First-principles data

rhombohedral In$_{2}$Al$_{3}$P$_{2}$Sb$_{3}$ in R3m, No. 160, at 2 GPa by DFT-r2SCAN -> volume 27.0 Å³/atom
MgCa2Pt2 in Immm by DFT-r2SCAN -> volume 22.0 Å³/atom
rhombohedral TlO$_{3}$Cl in R3m, No. 160 by DFT-PBEsol -> volume 17.1 Å³/atom
Na2TaBiO6 in R3, -1.6% biaxial strain in the (10-10) plane by DFT-r2SCAN -> volume 12.1 Å³/atom